DFT results

Formula, Space group, System, Theory, Remark, Result
Ca4IrCu, C2/c, -, r²SCAN+D3(BJ)-ATM+SOC, -, DOS within ~0.4 eV of EF 0.509 states/eV per atom
cubic SrFeO3, -, "Nb incorporated on the Sr sublattice (Nb_Sr), sublattice concentration 1/8", hybrid DFT (HSE06), doubtful: the cell isn't fully relaxed, DOS within ~0.4 eV of EF 0.044 states/eV per atom; DOS spin polarization near EF 99.86 %; total magnetic moment per cell 35 μB; max. atomic spin moment ms 4.049 μB
ReFe, Pmma, -, hybrid DFT (HSE06), -, DOS within ~0.4 eV of EF 0.672 states/eV per atom
Sc9Ni3PtAu5, Cm, distant dopant pair, optB88-vdW, -, DOS within ~0.4 eV of EF 0.770 states/eV per atom
Sr4SbAs, P4/mmm, "Ba substituting for Sr, 1 in 16", WC, -, DOS within ~0.4 eV of EF 1.002 states/eV per atom
ZrMoN2, R-3, "neutral Mo vacancy (V_Mo) (site 2 of 2), supercell size: 48 atoms", v2-sregTM, doubtful: a reported test of magnetic order or of stability may not show what is said of it, DOS within ~0.4 eV of EF 0.332 states/eV per atom
BaV2P2, I4/mmm, -, hybrid DFT (HSE06), -, DOS within ~0.4 eV of EF 0.479 states/eV per atom
Ti4VN4, I4/m, "Nb incorporated on the vanadium sublattice (Nb_V), sublattice concentration 1/4", hybrid DFT (HSE06), -, DOS within ~0.4 eV of EF 0.309 states/eV per atom
Ti2WCo3Al3, Amm2, -, optB88-vdW, -, DOS within ~0.4 eV of EF 0.750 states/eV per atom
V6FeIr, Pm-3, "Co incorporated on the Fe sublattice (Co_Fe), sublattice concentration 1/4", DFT (PBEsol), -, DOS within ~0.4 eV of EF 0.819 states/eV per atom
MgRuNiGa, Pmmm, "neutral interstitial H atom (H_i), supercell size: 32 atoms", DFT (r2SCAN), -, DOS within ~0.4 eV of EF 0.440 states/eV per atom
Pt3TeS2Se3, P3m1, "neutral Se vacancy (V_Se) (site 1 of 3), supercell size: 36 atoms", BEEF-vdW, -, DOS within ~0.4 eV of EF 0.273 states/eV per atom